{"formula": "Hf3ZrPd8", "sg": "Immm", "xc": "PET-MAD-S 1.6 (machine-learned potential)", "bulk modulus [GPa]": 152}
{"formula": "ordered In0.25Ga0.5Al0.25Sb0.25As0.75", "sg": "Amm2", "xc": "GGA-PBEsol", "bulk modulus [GPa]": 60}
{"formula": "In3Al2P3As2", "sg": "R3m", "xc": "PET-OMat-S (machine-learned potential)", "bulk modulus [GPa]": 61}
{"formula": "La3AlO", "sg": "P4/mmm", "xc": "GGA-PBEsol", "bulk modulus [GPa]": 64}
{"formula": "Hf2ZrNi4Sb4", "sg": "I-42m", "xc": "GGA-PBEsol", "bulk modulus [GPa]": 123}
{"formula": "MnCo4Tl2In", "sg": "Pmmm", "xc": "r²SCAN", "remark": "doubtful", "bulk modulus [GPa]": 105}
{"formula": "ordered HfSi0.5Ge0.5", "sg": "Pmn21", "xc": "HISS", "bulk modulus [GPa]": 157}
{"formula": "Au3AgZn4", "sg": "R-3m", "xc": "PET-OMat-S (machine-learned potential)", "bulk modulus [GPa]": 102}
{"formula": "CdInBiTe", "sg": "R3m", "xc": "GGA-PBEsol", "bulk modulus [GPa]": 38}
{"formula": "ordered In0.5Ga0.5S0.5Se0.5", "sg": "Pmn21", "xc": "GGA-PBEsol", "bulk modulus [GPa]": 32}
{"formula": "CuAl2Se4", "sg": "I-42m", "xc": "GGA-PBEsol", "bulk modulus [GPa]": 42}
{"formula": "ZnNbCu4", "sg": "F-43m", "xc": "PET-OMat-S (machine-learned potential)", "bulk modulus [GPa]": 138}
{"formula": "HfCoZn", "sg": "Cmcm", "xc": "MACE-MPA-0 (machine-learned potential)", "bulk modulus [GPa]": 153}
{"formula": "ScIrGa", "sg": "P-6m2", "xc": "PET-MAD-S 1.6 (machine-learned potential)", "bulk modulus [GPa]": 138}
{"formula": "TaNi6Cd", "sg": "P4/mmm", "xc": "GGA-PBEsol", "bulk modulus [GPa]": 205}
{"formula": "IrPt3Si8", "sg": "Pm-3m", "xc": "HSE", "bulk modulus [GPa]": 185}
{"formula": "GeSi5", "sg": "P3m1", "xc": "PET-OMAD-S (machine-learned potential)", "bulk modulus [GPa]": 84}
{"formula": "K2SrMg2S4", "sg": "C2/m", "xc": "MACE-MPA-0 (machine-learned potential)", "bulk modulus [GPa]": 22}
{"formula": "MoSi5C6", "sg": "P3m1", "xc": "GFN1-xTB (tight binding)", "bulk modulus [GPa]": 178}
{"formula": "Co2Ni3Ru3", "sg": "Immm", "xc": "SevenNet-0 (machine-learned potential)", "bulk modulus [GPa]": 248}
{"formula": "Zr2WIn", "sg": "P4/mmm", "xc": "r²SCAN", "bulk modulus [GPa]": 129}
{"formula": "Ga4Al2As5Sb", "sg": "P3m1", "xc": "GGA-PBEsol", "bulk modulus [GPa]": 65}
{"formula": "YCuIn", "sg": "P63/mmc", "xc": "MACE-MPA-0 (machine-learned potential)", "bulk modulus [GPa]": 59}
{"formula": "PdNiGeSi", "sg": "Pmc21", "xc": "GGA-PBEsol", "bulk modulus [GPa]": 161}